First-principles data

Cu2ZnSiSe2S2 [C2], (100) surface, outermost layer half a layer of Cu, subsurface SeS, from the bulk band edges by HSE06 => ionization energy 5.26 eV
SrCaZnP2 [Cmc21], La on Sr's site by r2SCAN with HSE06 band edges => transition level above valence band (+1/0) 0.97 eV, transition level below conduction band (+1/0) 0.03 eV
yttrium gallium sulfide (YGaS3) [Ama2], gallium-on-sulfur antisite, 4b (0.25, 0.07, 0.71) by DD-RSH-CAM (remark: further charges may be stable) => transition level above valence band (+3/+1) 1.81 eV, transition level below conduction band (+3/+1) 1.74 eV, transition level above valence band (+1/-1) 2.64 eV, transition level below conduction band (+1/-1) 0.91 eV, transition level above valence band (-1/-2) 3.19 eV, transition level below conduction band (-1/-2) 0.37 eV
wurtzite AlN [P63mc], Mg on Al's site by HSE06 (remark: further charges may be stable) => emission width at 300 K (electron capture at charge 0) 0.58 eV
Sr2SnS5 [P21212], (041) surface, ending in S (out of SnS5) over Sr4S3, 2 S, SnS4 (out of SnS5) and Sn, from the bulk band edges by HSE06 => ionization energy 5.79 eV
Zn0.875Pt0.125O [P63mc], chemically disordered alloy by HSE06 (remark: The cell didn't keep the structure that is given, since its atoms moved up to 1.1 Å from their sites, so its values are those of a distorted form) => calculated band gap 1.18 eV
BaTa2O6 [P-31m], Fe on Ta's site by r2SCAN with HSE06 band edges => zero phonon line (electron capture at charge -1) 3.04 eV, relaxation energy (electron capture at charge -1) 1.37 eV, mean phonon energy (electron capture at charge -1) 71 meV, classical barrier to nonradiative capture (electron capture at charge -1) 0.51 eV, emission peak if radiative (electron capture at charge -1) 1.67 eV, emission width at 300 K (electron capture at charge -1) 0.78 eV
ordered Sc3.5Ga1.5N [Cmmm], (110) surface, outermost layer Sc, subsurface ScN, Sc and ScN and, on the other side, outermost layer Ga, subsurface Sc by r2SCAN => mean surface energy 1.60 J/m², mean tensile surface stress averaged over directions 1.4 N/m